Computed values

K2NaSc3Se6 (Cm) | vdW-DF3-opt2 (remark: doubtful) | conduction-band effective mass 0.84 mₑ
orthorhombic TaSi (Pnma, #62) | PBEsol | cell volume per atom 15.0 Å³ per atom
tetragonal MnFeIr$_{2}$ (I-4m2, #119) | PET-OMat-S (machine-learned potential) | lowest optical phonon frequency at Γ (imaginary shown as negative) 141.7 cm^-1
trigonal Sc$_{2}$S (P-3m1, #164) | PBEsol | intrinsic resistivity at 300 K 45.7 μΩ·cm
tetragonal Rb$_{2}$AuH$_{5}$ (I4mm, #107) | WC | calculated lowest direct band-gap energy E$_{dir}$ 1.810 eV
rhombohedral In$_{2}$ScAlAs$_{4}$ (R3m, #160) | PET-OMAD-S (machine-learned potential) | elastic stiffness coefficient c$_{44}$ 8.10 GPa | Hill-averaged Poisson ratio 0.378 | longitudinal sound velocity v$_{l}$ (polycrystalline) 4.094 km s⁻¹ | v$_{t}$ (polycrystal) 1.815 km s⁻¹ | Debye temperature from elastic wave velocities 204.1 K
L12 TiCo3 (Pm-3m) | LDA | N(E) within ~0.2 eV of E$_{F}$ 1.304 states/eV per atom | average electron speed at the Fermi level 2.468 10⁵ m/s | maximum local spin moment 0.000 μB
trigonal Rb$_{2}$PbCl$_{6}$ (rubidium hexachloroplumbate) (P-3m1, #164) | r2SCAN (remark: without LO-TO splitting) | maximum zone-center phonon frequency (no LO-TO splitting) 274 cm^-1
orthorhombic Ta$_{5}$Mo$_{3}$ (Pmm2, #25) | EAM (force field) | Voigt–Reuss–Hill shear modulus 81.94 GPa | Young's modulus (Voigt–Reuss–Hill average) 218.2 GPa | Hill-averaged Poisson ratio 0.332 | longitudinal sound velocity v$_{l}$ (polycrystalline) 4.720 km s⁻¹ | v$_{t}$ (polycrystal) 2.370 km s⁻¹ | Debye temperature from elastic wave velocities 308.0 K
rhombohedral ZnHfO$_{3}$ (R-3, #148) | LDA (VWN) | conduction-band effective mass 0.40 mₑ
cubic La$_{6}$In$_{2}$NO (Fm-3m, #225) | PBEsol (remark: doubtful: differences from other cells or methods may come from unequal k-meshes, smearings or other settings) | direction-averaged CLTE at 300 K 9.219 ×10⁻⁶ K⁻¹ | mean Gruneisen parameter ⟨γ⟩ (300 K) 1.282
monoclinic La$_{2}$GaSi$_{3}$ (C2, #5) | HSE06 | N(E) within ~0.4 eV of E$_{F}$ 0.313 states/eV per atom
tetragonal NiCuAl$_{2}$ (I-4m2, #119) | MACE-MPA-0 (machine-learned potential) | cell volume per atom 12.6 Å³ per atom
Sb2SiO5 (Cmc21) | r2SCAN (remark: doubtful: it relaxed to a cell whose proportions differ from the given one's by over 8%) | calculated E$_{g}$ 3.58 eV
monoclinic SrTa$_{2}$O$_{6}$ (strontium metatantalate) (C2/m, #12), in the CaTa$_{2}$O$_{6}$ lattice | HSE06 | calculated lowest direct band-gap energy E$_{dir}$ 5.762 eV [experiment: unstrained SrTa2O6 (orthorhombic, Pnma): band gap 4.4 eV]
orthorhombic antimony selenide, -2% (010) biaxial strain | sX-LDA | calculated lowest direct band-gap energy E$_{dir}$ 1.111 eV [experiment: unstrained Sb2Se3 (orthorhombic, Pnma): smallest direct gap 1.17 eV (298 K)]